Simulation summary

| compound | space group | case | functional | electronic DOS in a window of about ±0.2 eV centered on the Fermi energy [states/eV per atom] |
|---|---|---|---|---|
| Hf3Zr3C4 | P3m1 | on the lattice of Hf3Ti3C4 | GGA-PBEsol | 0.200 |